First-principles data

Task: estimate the DFT (PBEsol) result for NbAuAl2 [P4/mmm] (at the lattice parameters of NbRhAl2) (remark: doubtful).
Answer: unscreened plasma frequency along c 5.006 eV

Q: What does DFT (PBEsol) give for LaTiCu2Ga [I-4m2] (remark: doubtful: two programs disagree under PBEsol)?
A: The unscreened plasma frequency along c is 2.060 eV and the ρ × λ parallel to the c axis is 27.40 10⁻¹⁶ Ω m².

Task: estimate the r2SCAN meta-GGA result for ScPd2Cu [I4/mmm] (remark: doubtful).
Answer: unscreened plasma frequency along c 6.139 eV

Q: What does r2SCAN meta-GGA give for CaAuSi3 [I4mm] (at the lattice parameters of CaCuSi3) (remark: doubtful)?
A: The unscreened plasma frequency along c is 3.058 eV and the ρ × λ parallel to the c axis is 42.85 10⁻¹⁶ Ω m².

Task: estimate the DFT (PBEsol) result for Sc2SbTe [R3m].
Answer: unscreened plasma frequency along c 2.022 eV, mean ρ0 × λ over crystal directions 19.80 10⁻¹⁶ Ω m², product of resistivity and electron mean free path in the ab plane 15.86 10⁻¹⁶ Ω m², ρ × λ parallel to the c axis 39.30 10⁻¹⁶ Ω m², energy difference ΔE with respect to the R-3m phase 40.70 meV per atom and Poisson's ratio (Voigt–Reuss–Hill average) 0.270

Task: estimate the r2SCAN meta-GGA result for Au5Al [P4/mmm] (remark: doubtful).
Answer: unscreened plasma frequency along c 6.359 eV

Task: estimate the r2SCAN meta-GGA result for Co2Sn2Si [P-3m1] (remark: doubtful: two programs disagree under PBEsol).
Answer: unscreened plasma frequency along c 3.776 eV and ρ × λ parallel to the c axis 17.82 10⁻¹⁶ Ω m²

Task: estimate the DFT (PBEsol) result for CaCuAl [P-6m2].
Answer: unscreened plasma frequency along c 5.821 eV, mean ρ0 × λ over crystal directions 9.583 10⁻¹⁶ Ω m², product of resistivity and electron mean free path in the ab plane 8.942 10⁻¹⁶ Ω m², ρ × λ parallel to the c axis 11.19 10⁻¹⁶ Ω m², energy difference ΔE with respect to the P-62m phase 70.33 meV per atom and Poisson's ratio (Voigt–Reuss–Hill average) 0.311